Relaxed structures from a DFT study of the etch step *GaCl + Cl2(g) → *GaCl-Cl + Cl (on 1 P), where Cl is shared with Ga (Cl2 splitting its Cl-Cl bond; once the site has reacted with 1 Cl2) on bare GaP(110)

They can include metastable forms, forms that only their symmetry keeps from distorting, and reference structures, such as a clean host or a free molecule. Many lattices were held, and may come from another functional. Learned potentials proposed many of the starting structures, and made any amorphous part.

A slab (4 Cl, 30 Ga and 30 P atoms), relaxed in r2SCAN+rVV10 with the first 24 atoms held:
64
Lattice="11.5331 0 0 0 10.8735 0 0 0 25" pbc="T T F"
P 1.923 1.507 6
P 5.767 1.509 6
P 9.61 1.507 6
P 1.922 6.945 6.001
P 5.767 6.945 6
P 9.611 6.945 6.001
Ga 0 0.376 6.609
Ga 3.845 0.375 6.609
Ga 7.688 0.375 6.609
Ga 0 5.812 6.609
Ga 3.845 5.813 6.609
Ga 7.689 5.813 6.609
Ga 1.923 2.694 8.055
Ga 5.767 2.695 8.055
Ga 9.611 2.694 8.055
P 0 4.058 8.123
P 3.844 4.06 8.124
P 7.689 4.06 8.124
Ga 1.922 8.131 8.055
Ga 5.767 8.131 8.055
Ga 9.611 8.131 8.055
P 0 9.496 8.125
P 3.844 9.496 8.125
P 7.689 9.496 8.125
P 1.94 1.335 10.018
P 5.748 1.335 10.018
P 9.611 1.364 10.049
Ga 0.011 5.465 10.028
Ga 3.845 5.478 10.021
Ga 7.678 5.466 10.029
P 9.612 6.818 10.028
Ga 0.001 10.867 10.045
Ga 7.688 10.867 10.045
P 1.932 6.852 10.066
P 5.758 6.852 10.066
Ga 3.844 10.768 10.147
Ga 1.926 2.783 11.855
Ga 5.764 2.782 11.854
P 3.845 4.104 11.928
P 7.708 4.082 11.937
P 11.516 4.082 11.936
P 0.045 9.407 11.924
P 7.646 9.407 11.924
Ga 9.611 2.693 12.01
Ga 9.612 8.077 12.037
Ga 2.086 8.156 12.099
Ga 5.605 8.156 12.099
P 3.846 9.715 12.22
Ga 7.843 0.189 13.452
Ga 11.381 0.189 13.453
Ga 0.04 5.804 13.506
Ga 7.654 5.803 13.506
Ga 3.847 5.607 13.731
P 1.739 1.58 13.935
P 5.951 1.578 13.934
P 9.611 1.47 14.116
P 1.95 6.914 14.112
P 5.744 6.915 14.112
P 9.613 6.909 14.092
Ga 3.845 1.628 15.052
Cl 0.776 2.942 15.179
Cl 6.912 2.943 15.178
Cl 3.846 3.914 15.561
Cl 3.841 0.583 16.913

A slab (4 Cl, 30 Ga and 30 P atoms), relaxed in r2SCAN+rVV10 with the first 24 atoms held:
64
Lattice="11.5331 0 0 0 10.8735 0 0 0 25" pbc="T T F"
P 1.923 1.507 6
P 5.767 1.509 6
P 9.61 1.507 6
P 1.922 6.945 6.001
P 5.767 6.945 6
P 9.611 6.945 6.001
Ga 0 0.376 6.609
Ga 3.845 0.375 6.609
Ga 7.688 0.375 6.609
Ga 0 5.812 6.609
Ga 3.845 5.813 6.609
Ga 7.689 5.813 6.609
Ga 1.923 2.694 8.055
Ga 5.767 2.695 8.055
Ga 9.611 2.694 8.055
P 0 4.058 8.123
P 3.844 4.06 8.124
P 7.689 4.06 8.124
Ga 1.922 8.131 8.055
Ga 5.767 8.131 8.055
Ga 9.611 8.131 8.055
P 0 9.496 8.125
P 3.844 9.496 8.125
P 7.689 9.496 8.125
Ga 7.695 0.017 10.027
Ga 11.524 0.017 10.027
P 1.928 1.377 10.039
P 5.759 1.378 10.039
P 9.609 1.396 10.05
P 1.925 6.81 10.036
P 5.762 6.811 10.036
P 9.611 6.775 10.014
Ga 0.009 5.421 10.058
Ga 3.844 5.429 10.088
Ga 7.678 5.423 10.058
Ga 3.844 10.865 10.069
Ga 1.967 2.792 11.936
Ga 5.716 2.794 11.934
P 7.697 9.431 11.872
P 11.521 9.431 11.872
Ga 9.609 2.706 12.042
P 7.685 4.073 12.014
P 11.532 4.072 12.016
Ga 1.944 8.088 12.042
Ga 5.74 8.087 12.043
Ga 9.609 8.059 11.991
P 3.842 9.507 11.984
P 3.841 4.177 12.091
Ga 7.865 0.214 13.419
Ga 11.352 0.213 13.419
Ga 0.029 5.861 13.53
Ga 7.653 5.859 13.53
P 1.872 1.272 13.779
P 5.811 1.274 13.776
Ga 3.84 5.732 13.979
Ga 3.842 10.796 13.95
P 9.609 1.489 14.146
P 1.89 7.043 14.104
P 5.793 7.041 14.105
P 9.607 6.967 14.08
Cl 1.528 2.35 15.473
Cl 6.149 2.362 15.464
Cl 3.832 4.688 15.91
Cl 3.85 9.841 15.873

A slab (4 Cl, 30 Ga and 30 P atoms), relaxed in r2SCAN+rVV10 with the first 24 atoms held:
64
Lattice="11.5331 0 0 0 10.8735 0 0 0 25" pbc="T T F"
P 1.923 1.507 6
P 5.767 1.509 6
P 9.61 1.507 6
P 1.922 6.945 6.001
P 5.767 6.945 6
P 9.611 6.945 6.001
Ga 0 0.376 6.609
Ga 3.845 0.375 6.609
Ga 7.688 0.375 6.609
Ga 0 5.812 6.609
Ga 3.845 5.813 6.609
Ga 7.689 5.813 6.609
Ga 1.923 2.694 8.055
Ga 5.767 2.695 8.055
Ga 9.611 2.694 8.055
P 0 4.058 8.123
P 3.844 4.06 8.124
P 7.689 4.06 8.124
Ga 1.922 8.131 8.055
Ga 5.767 8.131 8.055
Ga 9.611 8.131 8.055
P 0 9.496 8.125
P 3.844 9.496 8.125
P 7.689 9.496 8.125
P 5.76 1.345 10.005
P 1.923 1.373 10.04
P 9.616 1.36 10.036
Ga 0.003 5.44 10.043
Ga 3.839 5.454 10.043
Ga 7.69 5.46 10.038
P 9.62 6.826 10.047
Ga 7.696 10.862 10.044
P 1.918 6.832 10.053
P 5.764 6.836 10.058
Ga 0.013 10.857 10.063
Ga 3.824 10.851 10.071
Ga 5.75 2.757 11.875
Ga 1.928 2.653 12.041
Ga 9.605 2.716 11.971
P 0.012 4.043 11.955
P 3.821 4.067 11.96
P 7.687 4.068 11.951
P 0.011 9.503 12.008
P 3.846 9.536 12.011
P 7.698 9.481 11.956
Ga 1.946 8.132 12.064
Ga 5.739 8.135 12.074
Ga 9.629 8.117 12.056
Ga 0.051 0.401 13.523
Ga 0.006 5.79 13.481
Ga 3.847 5.812 13.5
Ga 7.679 5.806 13.492
Ga 7.842 0.268 13.551
P 5.751 1.328 13.751
Ga 3.678 0.058 13.918
P 1.922 1.573 14.124
P 9.671 1.592 14.098
P 1.914 6.926 14.106
P 5.77 6.935 14.113
P 9.616 6.917 14.098
Cl 5.884 2.649 15.329
Cl 3.923 9.762 15.737
Cl 8.519 10.372 15.765
Cl 7.588 8.887 16.92

A slab (4 Cl, 30 Ga and 30 P atoms), relaxed in r2SCAN+rVV10 with the first 24 atoms held:
64
Lattice="11.5331 0 0 0 10.8735 0 0 0 25" pbc="T T F"
P 1.923 1.507 6
P 5.767 1.509 6
P 9.61 1.507 6
P 1.922 6.945 6.001
P 5.767 6.945 6
P 9.611 6.945 6.001
Ga 0 0.376 6.609
Ga 3.845 0.375 6.609
Ga 7.688 0.375 6.609
Ga 0 5.812 6.609
Ga 3.845 5.813 6.609
Ga 7.689 5.813 6.609
Ga 1.923 2.694 8.055
Ga 5.767 2.695 8.055
Ga 9.611 2.694 8.055
P 0 4.058 8.123
P 3.844 4.06 8.124
P 7.689 4.06 8.124
Ga 1.922 8.131 8.055
Ga 5.767 8.131 8.055
Ga 9.611 8.131 8.055
P 0 9.496 8.125
P 3.844 9.496 8.125
P 7.689 9.496 8.125
P 5.759 1.332 10.002
P 1.921 1.372 10.035
P 9.615 1.37 10.039
Ga 3.846 5.448 10.048
Ga 7.685 5.449 10.046
Ga 0.002 5.45 10.035
P 9.611 6.827 10.045
Ga 7.704 10.865 10.041
P 1.922 6.832 10.054
P 5.765 6.837 10.064
Ga 3.818 10.847 10.072
Ga 0.004 10.862 10.059
Ga 5.767 2.728 11.87
P 0.007 4.05 11.923
Ga 1.919 2.668 12.021
Ga 9.628 2.692 12.01
P 3.836 4.048 11.969
P 7.697 4.046 11.963
Ga 9.619 8.127 12.045
P 0.004 9.512 12.007
P 3.838 9.54 12.019
P 7.684 9.498 11.957
Ga 1.938 8.134 12.066
Ga 5.737 8.138 12.083
Ga 0 5.784 13.45
Ga 0.015 0.415 13.522
Ga 3.843 5.801 13.501
Ga 7.673 5.799 13.489
Ga 7.907 0.244 13.595
P 5.71 1.286 13.816
Ga 3.581 0.058 13.923
P 1.876 1.614 14.105
P 9.654 1.601 14.116
P 1.905 6.909 14.096
P 5.765 6.928 14.117
P 9.613 6.915 14.078
Cl 5.799 2.739 15.276
Cl 6.928 10.249 15.607
Cl 3.575 9.723 15.736
Cl 7.983 9.01 16.947

A slab (4 Cl, 30 Ga and 30 P atoms), relaxed in r2SCAN+rVV10 with the first 24 atoms held:
64
Lattice="11.5331 0 0 0 10.8735 0 0 0 25" pbc="T T F"
P 1.923 1.507 6
P 5.767 1.509 6
P 9.61 1.507 6
P 1.922 6.945 6.001
P 5.767 6.945 6
P 9.611 6.945 6.001
Ga 0 0.376 6.609
Ga 3.845 0.375 6.609
Ga 7.688 0.375 6.609
Ga 0 5.812 6.609
Ga 3.845 5.813 6.609
Ga 7.689 5.813 6.609
Ga 1.923 2.694 8.055
Ga 5.767 2.695 8.055
Ga 9.611 2.694 8.055
P 0 4.058 8.123
P 3.844 4.06 8.124
P 7.689 4.06 8.124
Ga 1.922 8.131 8.055
Ga 5.767 8.131 8.055
Ga 9.611 8.131 8.055
P 0 9.496 8.125
P 3.844 9.496 8.125
P 7.689 9.496 8.125
P 5.759 1.335 10.002
P 1.918 1.369 10.031
P 9.614 1.366 10.045
Ga 7.689 5.448 10.047
Ga 11.529 5.444 10.038
Ga 3.844 5.457 10.041
P 9.613 6.828 10.049
Ga 7.701 10.864 10.043
P 1.917 6.829 10.052
P 5.768 6.836 10.059
Ga 3.819 10.85 10.066
Ga 0.003 10.855 10.071
Ga 5.752 2.729 11.88
P 11.53 4.039 11.931
P 3.833 4.06 11.949
Ga 1.921 2.675 12.005
Ga 9.617 2.674 12.027
P 7.691 4.039 11.958
P 0.01 9.518 12.024
P 3.833 9.533 12.008
P 7.693 9.477 11.968
Ga 1.928 8.128 12.061
Ga 5.731 8.134 12.074
Ga 9.637 8.12 12.058
Ga 7.873 0.307 13.506
Ga 3.844 5.791 13.496
Ga 7.666 5.785 13.482
Ga 11.527 5.768 13.465
Ga 0.05 0.349 13.643
P 5.741 1.286 13.784
Ga 3.613 0.096 13.872
P 1.908 1.642 14.083
P 9.65 1.561 14.143
P 1.906 6.894 14.091
P 5.764 6.928 14.11
P 9.604 6.895 14.086
Cl 5.849 2.669 15.313
Cl 3.525 9.749 15.711
Cl 0.431 9.781 15.995
Cl 10.073 9.71 16.694

A slab (4 Cl, 30 Ga and 30 P atoms), relaxed in r2SCAN+rVV10 with the first 24 atoms held:
64
Lattice="11.5331 0 0 0 10.8735 0 0 0 25" pbc="T T F"
P 1.923 1.507 6
P 5.767 1.509 6
P 9.61 1.507 6
P 1.922 6.945 6.001
P 5.767 6.945 6
P 9.611 6.945 6.001
Ga 0 0.376 6.609
Ga 3.845 0.375 6.609
Ga 7.688 0.375 6.609
Ga 0 5.812 6.609
Ga 3.845 5.813 6.609
Ga 7.689 5.813 6.609
Ga 1.923 2.694 8.055
Ga 5.767 2.695 8.055
Ga 9.611 2.694 8.055
P 0 4.058 8.123
P 3.844 4.06 8.124
P 7.689 4.06 8.124
Ga 1.922 8.131 8.055
Ga 5.767 8.131 8.055
Ga 9.611 8.131 8.055
P 0 9.496 8.125
P 3.844 9.496 8.125
P 7.689 9.496 8.125
Ga 7.698 0.016 10.026
Ga 11.524 0.015 10.027
P 1.928 1.375 10.036
P 5.759 1.374 10.035
P 9.611 1.396 10.049
P 1.926 6.811 10.039
P 5.763 6.812 10.038
P 9.611 6.778 10.014
Ga 0.008 5.423 10.055
Ga 3.845 5.428 10.093
Ga 7.679 5.424 10.056
Ga 3.844 10.862 10.07
Ga 1.97 2.791 11.928
Ga 5.717 2.788 11.928
P 7.698 9.434 11.874
P 11.523 9.433 11.875
Ga 9.61 2.704 12.043
P 0 4.068 12.009
P 7.686 4.068 12.009
Ga 1.944 8.087 12.048
Ga 5.741 8.089 12.046
Ga 9.609 8.061 11.992
P 3.842 9.507 11.988
P 3.844 4.174 12.098
Ga 7.869 0.214 13.423
Ga 11.358 0.217 13.423
Ga 0.03 5.855 13.521
Ga 7.656 5.856 13.52
P 1.879 1.278 13.774
P 5.813 1.271 13.774
Ga 3.845 5.731 13.994
Ga 3.843 10.794 13.955
P 9.613 1.492 14.148
P 1.888 7.036 14.108
P 5.799 7.039 14.104
P 9.609 6.96 14.076
Cl 1.556 2.39 15.448
Cl 6.142 2.381 15.448
Cl 3.853 4.716 15.94
Cl 3.837 9.833 15.875
